Simulation summary

The (110) face of tetragonal AuPt3Zn4 in P4/mmm, #123 (thickness t = 8.1 Å) was studied in WC, where its work function equals 4.46 eV.
The (11-20) face of rhombohedral GaLa2Te in R-3m, #166 (thickness t = 10.8 Å) was studied in r2SCAN+SOC, where its DOS within ~0.2 eV of EF equals 0.629 states/eV per atom.